With rev-vdW-DF2, we obtain for NH_ads + O_ads -> OH_ads + N_ads on RuAl(100) (Al-terminated) (remark: this method missed its lab check; a lower minimum lies just before the saddle) an activation barrier from reactants adsorbed at infinite separation of 0.66 eV. Calculations on the gas-phase ion-pair formation e⁻ + Zr(NH2)3(NMe2) → Zr(NH2)2(NMe2)⁺ + NH2⁻ + e⁻ with r²SCAN-D4//ωB97X-D3(BJ) (remark: not checked against measurements) yield a 0 K thermochemical threshold energy of 8.99 eV. With a collision-limit estimate on ωB97M-V//PBE0-D3(BJ), we obtain for the gas-phase reaction [GaMe2F]2 → 2 GaMe2F (remark: not checked against measurements) a log10(k∞,max/s⁻¹) at 200 °C of 1.8, a log10(k∞,max/s⁻¹) at 300 °C of 4.9 and a log10(k∞,max/s⁻¹) at 400 °C of 7.1. Calculations on an O atom (bonded to 2 Si at 1.62 to 1.69 Å with an angle of 140°; 3.4 Å from the defect's centre; 1.0 Å into the amorphous SiO2 from the Si0.75Ge0.25/SiO2 interface at the channel's upper face) at a Si dangling bond (backed by two Si and one Ge) (charge -1; 0.1 Å into the Si0.75Ge0.25 from the Si0.75Ge0.25/SiO2 interface at the channel's upper face) in a stack of HfO2/SiO2 gate stack on Si0.75Ge0.25(001) biaxially strained to Si with HSE06 ΔSCF (remark: atoms' shifts narrowly missed their lab check; one small model of the interface; the alloy is an ordered stand-in) yield a defect-induced shift in the O 1s binding energy of the same atom of -0.54 eV. With rev-vdW-DF2 with HSE06 band edges, we obtain for Ga incorporated on the Ge sublattice (Ga_Ge) in rhombohedral GeTe (with the pure elements as reservoirs) (remark: not checked against measurements) a midgap formation energy of -0.31 eV and a lowest-formation-energy charge state at midgap of -1 e. Calculations on the reaction of gaseous Ni(CH2CHCH2)2 with 2 SiH4(g) to give solid NiSi2, 3 C2H2(g) and 6 H2(g) with r²SCAN+rVV10//rev-vdW-DF2 (remark: this method missed its lab check, putting depositions too far uphill) yield an electronic energy change of the reaction, ΔE of 5.23 eV, a ΔG at 200 °C with each gas at 1 bar of 0.85 eV, a ΔG at 300 °C with each gas at 1 bar of 0.08 eV and a ΔG at 400 °C with each gas at 1 bar of -0.70 eV. Calculations on Cl substituting for Si at the Σ3 (112)[1-10] symmetric tilt grain boundary in fluorite CoSi2 (0.96 solute atoms per nm²) with PBEsol + Landauer transport (remark: the same calculation in r2SCAN missed its lab check on pure metals' clean boundaries; may not be converged) yield a solute contribution to the specific grain boundary resistance of -0.37 fΩ m², a specific resistance of 1.24 fΩ m², a mean probability of electron backscattering at the interface of 50.3 % and a Landauer conductance per unit area of 0.4064 ×10¹⁵ S/m². Calculations on BMe3 adsorbed on bare Ir(111) (coverage 0.98 per nm², intact) with r²SCAN+rVV10 (remark: at best metastable, as a reacted form is lower in r2SCAN+rVV10) yield a shortest bond length between an B atom of the adsorbate and an Ir atom of the surface of 2.55 Å, a shortest bond length between an C atom of the adsorbate and an Ir atom of the surface of 2.36 Å, a shortest bond length between an H atom of the adsorbate and an Ir atom of the surface of 1.85 Å, a maximum adsorption-induced C–H bond length change of 0.076 Å and a maximum adsorption-induced B–C bond length change of 0.042 Å. With RPBE-D3//r²SCAN+rVV10, we obtain for RuO4 adsorbed on hydroxylated monoclinic HfO2(-111), with 2.3 terminal OH and 2.3 bridging OH per nm² (coverage 0.76 per nm², intact) (remark: not checked against measurements) an electronic adsorption energy ΔE_ads, exothermic negative of -0.57 eV. Calculations on the gas-phase reaction TiCl4(NH2Me) → TiCl4 + MeNH2 with a collision-limit estimate on PBE0-D3(BJ) (remark: not checked against measurements) yield a log10(k∞,max/s⁻¹) at 200 °C of 9.2, a log10(k∞,max/s⁻¹) at 300 °C of 10.7 and a log10(k∞,max/s⁻¹) at 400 °C of 11.7. With a collision-limit estimate on ωB97M(2)//PBE0-D3(BJ), we obtain for the gas-phase reaction Ge(allyl)Me3 → GeMe3 + allyl (remark: not checked against measurements) a log10(k∞,max/s⁻¹) at 200 °C of -12.3, a log10(k∞,max/s⁻¹) at 300 °C of -6.9 and a log10(k∞,max/s⁻¹) at 400 °C of -3.1. Calculations on the gas-phase ion-pair formation e⁻ + O2CH → HCO⁺ + O⁻ + e⁻ (parent molecule: the neutral radical of the formato ligand) with B2GP-PLYP-D3(BJ)//ωB97X-D3(BJ) (remark: not checked against measurements) yield a 0 K thermochemical threshold energy of 10.85 eV. With ωB97X-D3(BJ), we obtain for the gas-phase abstraction Ru(EtCp)2 + H → Ru(cyclo[C(CHCH3)CHCHCHCH])(EtCp) + H2 an activation entropy ΔS‡ at 298 K and 1 bar for the doublet pathway from isolated reactants of -95.6 J/(mol K) and a ΔE_ZPE (doublet TS minus separated reactants) of -6.4 kJ/mol. With optB88-vdW//r²SCAN+rVV10, we obtain for the reaction O-H* + TiCl4 → O-TiCl3* + HCl on methylated amorphous SiO2 (a model of SiOCH), with 2.8 Si-CH3 and 1.4 OH per nm² (1.45 nm² cell) (remark: not checked against measurements; one patch of a glass that a learned potential made; the slab may have a lower form) an energy of the adsorbed products relative to the separated reactants of -0.70 eV, an energy of the separated products relative to the separated reactants of -0.29 eV and a desorption energy of the gaseous by-product of 0.40 eV. With r²SCAN+rVV10, we obtain for the reaction Si-CH3 + NH3 → Si-NH2 + CH4 of one molecule with one Si-CH3 bond in amorphous Si36N22C28H54 (SiCN:H, [H] = 39 at.%) (at one 1.87 Å bond picked as typical, with the attacked Si bonded to 2 N and 2 C, and the leaving C to 3 H and 1 Si at angles of 110°, 111° and 113° to the bond, at the transition state) (remark: the glass is a bond-switching model) a partial charge of the attacked silicon from Bader analysis of 2.94 e, an atoms-in-molecules (AIM) net charge of the leaving carbon of -0.46 e, an AIM charge on the nitrogen atom from the reactant molecule of -1.50 e and a q_Bader(transferred H) of 0.49 e. Calculations on an isolated pair of neutral Na and Sn atoms (lowest electronic state found, spin-unrestricted) with scalar-relativistic r²SCAN (remark: the basis may hold a barely bound electron too tightly) yield a number of spin-up minus spin-down electrons with the atoms 0.2 Å apart of 1. Calculations on a Zn atom (bonded to 4 O at 1.91 to 2.05 Å) in amorphous InGaZnO4 (cooled at 3 K/ps) (defect-free, quenched sample 2) with LAK on r²SCAN geometries (remark: such values missed their lab check; a learned potential made the glass) yield a ⁶⁷Zn quadrupole coupling C_Q (eQV_zz/h) of -18.0 MHz. With a mean-field microkinetic model on optB88-vdW//rev-vdW-DF2 (worse than guessing on published processes), we obtain for thermal ALD of NiAl on Al/Ni-terminated NiAl(110) from NiCp(NO), then Al(CH3)3, then H2 (doses: 10 Pa for 2 s then 100 Pa for 10 s then 100 Pa for 10 s, with 5 s purges) (remark: this model missed its lab check; the model has no sink for the precursor's carbon, so any that stays limits growth; saturation is unsure, as dense layers rebuild the surface; no growth of NiAl, with solid AlN favoured; that may be false, as this functional puts deposition too far uphill) a net growth per cycle (GPC) of Al at 100 °C of 0.00 atoms/nm², a net growth per cycle (GPC) of Ni at 100 °C of 0.00 atoms/nm², a net growth per cycle (GPC) of Al at 200 °C of 0.00 atoms/nm² and a net growth per cycle (GPC) of Ni at 200 °C of 0.00 atoms/nm². With RPBE//r²SCAN+rVV10, we obtain for the etch reaction AlF3(s) + NH3(g) → AlF2(NH2)(g) + HF(g) of bulk AlF3 (space group R-3c) (remark: only r2SCAN+rVV10 has a lab check's verdict) an overall ΔE per removed atom of 2.66 eV. Calculations on the reaction Mo((CH3)3CN)2(N(CH3)2)2* → Mo((CH3)3CN)(N(CH3)2)2* + (CH3)3CN* on Mo(110) precovered with 3.4 N(CH3)2 per nm² (1.75 nm² cell) with r²SCAN+rVV10//rev-vdW-DF2 (remark: the same calculation in rev-vdW-DF2 missed its lab check on clean surfaces' barriers; it binds differently on the clean surface) yield a TS energy shift, covered minus clean surface, gas-referenced of 4.75 eV. Calculations on the etch reaction of Si(SiH3)(OH)2-SiH3 with HF + HCl (silicon cluster model, Si-Si bond breaking, aqueous) (3 further explicit waters, etchant at 1 mol/L, its parts already together, associative path) with ωB97M-V/C-PCM//B3LYP-D4 (remark: this method missed its lab check) yield an effective activation Gibbs energy at 25 °C (maximum rise above the lowest preceding minimum, reactants included) of 102.1 kJ/mol and a log10 of the reaction rate per bond in 1/s from the Eyring equation at 25 °C with the preassociated etchant complex at 1 M of -5.1. Calculations on an O atom (bonded to 4 In; 2.75 Å from the defect) at an O vacancy holding one H (charge -1; as H on metal; the missing O was bonded to 3 In and 1 Zn; nearest metals In at 1.7 Å, In at 2.1 Å, In at 2.5 Å, In at 2.7 Å and Zn at 3.7 Å) in a-InGaZnO (In:Ga:Zn = 3:1:2) with DFT-r2SCAN (remark: such values missed their lab check; a learned potential made the glass; it may ionize in a larger cell; metals trap two of the electrons, and in HSE06 such forms are almost never as stable as charge +1) yield an oxygen-17 quadrupolar coupling C_Q of 2.72 MHz and a η (EFG) of 0.62. With r²SCAN+rVV10, we obtain for AsH3 on unpassivated, bare Cu(111) (coverage 1.14 per nm², intact) (remark: this method missed its lab check) an electronic adsorption energy ΔE_ads, exothermic negative of -0.74 eV. With PBEsol on r²SCAN geometries, we obtain for substitutional Mg on the Cd site at the (111) intrinsic stacking fault in CdTe (space group F-43m, No. 216) (charge 0) (remark: not checked against measurements) a segregation energy at the site closest to the fault plane (negative = bound) of -0.007 eV.